DFT results

Compound & Symmetry & System & Functional & Remark & Isotropic hyperfine coupling A$_{iso}$ of the ⁷³Ge nucleus [MHz] & ⁷³Ge axial hyperfine parameter b (defined by A∥ = a + 2b) [MHz] \\
\hline
Ge & - & hydrogen in an interstitial position, at the measured lattice, charge 0, spin 1/2, about D3d symmetry, nucleus: Ge with 4 Ge at 2.43 to 2.45 Å, 3.71 Å from the atom with the most spin, mean of 6 alike & PBEsol on HSE06 geometries & this charge is never the stable one; probably depends on the cell's size; the isotropic part lacks core polarization & -10.1 & 0.08 \\
alpha-quartz GeO$_2$ & P3$_1$21, trigonal & defect pair of fluorine on the oxygen site and fluorine on the oxygen site, charge +1, spin 1/2, about C1 symmetry, nucleus: Ge with 4 O at 1.73 to 1.74 Å, 3.39 Å from the atom with the most spin & r²SCAN on HSE06 geometries & this charge is never the stable one; the isotropic part lacks core polarization & -34.2 & -1.59 \\